Simulation summary

| Crystal | Symmetry | Method | CBM effective mass [m₀] |
|---|---|---|---|
| Li2Hf(BO3)2 | P-3 | r2SCAN+rVV10 | 1.80 |
| orthorhombic rubidium gold thorium sulfide (RbAuThS$_{3}$) | Cmcm, orthorhombic | r2SCAN+rVV10 | 0.50 |
| LaAmCl4 | C2/c | r2SCAN+rVV10 | 1.20 |
| orthorhombic calcium tin telluride (CaSn$_{4}$Te$_{5}$) | Immm, orthorhombic | r2SCAN+rVV10 | 0.14 |
| rhombohedral aluminum titanium vanadium oxide (AlTiV$_{2}$O$_{6}$) | R3, rhombohedral | r2SCAN+U | 12.00 |
| tetragonal barium aluminum telluride (BaAl$_{2}$Te$_{4}$) | I422, tetragonal | r2SCAN+rVV10 | 0.33 |
| C14H14BrNO4 | P21 | r2SCAN+rVV10 | 26.00 |
| pyrite-type OsS$_{2}$ | - | r2SCAN meta-GGA | 0.27 |